Calculated properties

When orthorhombic Sb2Se3 (Pnma) (-3% biaxial strain in the (100) plane) is calculated with PET-OMat-S+D3(BJ) (machine-learned potential), the strain-induced change in total energy is 11.85 meV per atom and the mean in-plane stress σ∥ (positive = tensile) is -2.457 GPa.

When BeCd3S4 (P-43m) (-0.5% biaxial strain in the (001) plane) is calculated with MACE-MPA-0+D3(BJ) (machine-learned potential), the strain-induced change in total energy is 0.208 meV per atom and the mean in-plane stress σ∥ (positive = tensile) is -0.307 GPa.

When zinc blende GaAs (+0.75% shear deformation between [110] and [001]) is calculated with PBEsol, the strain-induced change in total energy is 0.225 meV per atom and the shear stress component is 0.411 GPa.

We ran Tersoff (force field) on Si₇C (Pmm2, #25) (+2.4% strain applied along the [010] axis) and found that its strain-induced change in total energy is 5.036 meV per atom and its uniaxial stress (tension positive) is 3.982 GPa.

We ran PET-OMat-S (machine-learned potential) on AuAlS₂ (C2/c, #15) ((001)-plane biaxial strain: +0.75%) and found that its strain-induced change in total energy is 0.798 meV per atom and its mean in-plane stress σ∥ (positive = tensile) is 0.891 GPa.

We ran LDA on Cu₂CdSnS₂Se₂ (C2, #5) ((001)-plane biaxial strain: +1.5%) and found that its strain-induced change in total energy is 2.603 meV per atom and its mean in-plane stress σ∥ (positive = tensile) is 1.318 GPa.

When Zr2NbCo2 (Immm) (+3.6% biaxial strain in the (001) plane, other dimensions held) is calculated with MACE-MPA-0 (machine-learned potential), the strain-induced change in total energy is 48.94 meV per atom and the mean in-plane stress σ∥ (positive = tensile) is 11.61 GPa.

We ran rSCAN on Ge5Si (I-4m2) (+1.6% biaxial strain in the (001) plane, other dimensions held) and found that its strain-induced change in total energy is 6.363 meV per atom and its mean in-plane stress σ∥ (positive = tensile) is 2.699 GPa.